DFT results

1. CaYTeSe [R3m, rhombohedral], (11$\bar{2}$0) slab, 8.4 Å thick: r2SCAN meta-GGA surface energy per unit area 0.82 J m-2
2. Ti$_{3}$Pd$_{4}$ [R$\bar{3}$, rhombohedral]: r²SCAN+SOC electronic density of states near the Fermi level (within about 0.4 eV) 0.972 states/eV per atom
3. Ag4Cd2Si2SeSTe6 [P1]: r2SCAN meta-GGA ΔE$_{f}$ -0.28 eV atom⁻¹
4. BeCd$_{3}$S$_{4}$ [I$\bar{4}$2m, tetragonal]: HSE06 hybrid DFT theoretical largest E$_{g}$ near the Fermi energy 2.719 eV, theoretical HOMO-LUMO gap 2.719 eV
5. Mo2V2S3Te5 [P3m1]: r²SCAN+rVV10 electronic density of states near the Fermi level (within about 0.4 eV) 0.228 states/eV per atom, spin polarization near the Fermi level 2.84 %, largest atomic spin magnetic moment 1.110 μB
6. La$_{2}$Au$_{6}$Al [P$\bar{3}$m1, trigonal]: HSE06 hybrid DFT electronic density of states near the Fermi level (within about 0.2 eV) 0.360 states/eV per atom
7. Nb$_{2}$CSe$_{2}$ [R$\bar{3}$m, rhombohedral], ultrathin sheet, 3-layer stack: rev-vdW-DF2 electronic density of states near the Fermi level (within about 0.2 eV) 0.233 states/eV per atom
8. In$_{2}$GaBAs$_{4}$ [Pm, monoclinic], nitrogen substitutional on arsenic (NAs) (site 7 of 8), 1 in every 16 substituted: r2SCAN meta-GGA lattice constant a 6.910 Å, cell length b 3.932 Å, c lattice constant 13.17 Å, average bond length at the dopant site (4 nearest neighbors) 2.194 Å, relative change in volume per atom -3.924 %
9. 1T-NbSe$_{2}$: GFN1-xTB (tight binding) electronic density of states near the Fermi level (within about 0.4 eV) 1.030 states/eV per atom
10. MgCu$_{2}$SbS$_{4}$ [I$\bar{4}$2m, tetragonal], neutral vacancy on the copper sublattice (VCu), 32-atom simulation cell: DFT (PBEsol) electronic density of states near the Fermi level (within about 0.4 eV) 0.315 states/eV per atom
11. Ti$_{4}$CrCN$_{4}$ [C2/m, monoclinic], neutral carbon antisite on the nitrogen site (CN) (next to 2 Cr and 4 Ti), 30-atom simulation cell: HSE06 hybrid DFT (remark: not the ground state) electronic density of states near the Fermi level (within about 0.4 eV) 0.253 states/eV per atom, spin polarization near the Fermi level -6.10 %, total magnetic moment per cell 6.134 μB, largest atomic spin magnetic moment 2.443 μB
12. ZrSn4S7Se3 [P3m1], P substituting for Se (site 1 of 3), 1 in 9: vdW-DF-cx (remark: doubtful: it includes the strain energy of another functional's geometry) ΔE$_{sub}$ 1.80 eV
13. Y$_{8}$CTe$_{3}$S$_{3}$ [R$\bar{3}$m, rhombohedral], selenium substitutional on sulfur (SeS), 1 in every 6 substituted: r2SCAN meta-GGA ΔE$_{sub}$ 0.62 eV
14. Y$_{2}$VO$_{5}$ [C2/c, monoclinic], sulfur substitutional on oxygen (S$_{\mathrm{O}}$) (site 2 of 5), 1 in every 20 substituted: HSE06 hybrid DFT ΔE$_{sub}$ 2.89 eV
15. 4H-CdBr$_{2}$, ultrathin sheet, layer number N = 1: r²SCAN+D4 ionisation energy 7.64 eV
16. Hf2Si [I4/mcm]: WC electronic density of states near the Fermi level (within about 0.4 eV) 0.470 states/eV per atom